Computed values

r2SCAN run on trigonal CuHg3Pd5 [P-31m] finished: volume = 16.3 Å³/atom
r2SCAN run on trigonal Cl2SSc2 [P-31m] finished: volume = 21.5 Å³/atom
r2SCAN run on rhombohedral Co3Ga3O8 [R-3m] finished: volume = 10.2 Å³/atom
r2SCAN+rVV10 run on W2MoS6 [P63/mcm] finished: volume = 18.3 Å³/atom
r2SCAN+rVV10 run on hexagonal AsSe2Ti3 [P-6m2] finished: volume = 17.1 Å³/atom
r2SCAN run on BePtS2 [P42/mmc] finished: volume = 16.6 Å³/atom
r2SCAN+rVV10 run on monoclinic S2SeZr [P21/m] finished: volume = 22.3 Å³/atom
r2SCAN run on rhombohedral Te2YZr [R-3m] finished: volume = 27.6 Å³/atom